DFT-r2SCAN predicts that an In atom (bonded to 6 O; 3.51 Å from the defect) at an O vacancy holding one H (charge -1; as H on metal; the missing O was bonded to 2 In and 1 Zn; nearest metals In at 2.0 Å, In at 2.1 Å, Zn at 2.7 Å, Zn at 3.5 Å and In at 3.6 Å) in low-density a-InGaZnO4 model with ρ = 5.53 g·cm⁻³ (remark: such values missed their lab check, which had only other elements; a learned potential made the glass; it may ionize in a larger cell; metals trap two of the electrons, and in HSE06 such forms are almost never as stable as charge +1) has a nuclear quadrupole interaction constant C_Q(¹¹⁵In) of -154 MHz and an asymmetry ηQ of the quadrupole coupling tensor of 0.54.
LAK on r2SCAN geometries gives an In atom (with a share of the trapped electrons; neighbours O at 2.10, 2.27 and 2.53 Å; nearest metal Zn at 2.60 Å; 3.08 Å from the defect) at interstitial H (charge -1; as a hydroxyl; nearest metals In at 2.6 Å, In at 2.6 Å, Ga at 2.6 Å, In at 3.0 Å and In at 3.1 Å) in amorphous In-Ga-Zn oxide (In:Ga:Zn = 2:1:1) (remark: such values missed their lab check, which had only other elements; a learned potential made the glass; it may ionize in a larger cell; metals trap two of the electrons, and in HSE06 such forms are almost never as stable as charge +1; includes a lasting rearrangement of the glass) a nuclear quadrupole interaction constant C_Q(¹¹⁵In) of -386 MHz and an asymmetry ηQ of the quadrupole coupling tensor of 0.31.